| crystal | space group | functional | lowest q = 0 optical phonon frequency ν_opt (minus sign if imaginary) [cm-1] |
|---|---|---|---|
| CdHgSe2 | P-4m2 | Stillinger-Weber (force field) | 82.31 |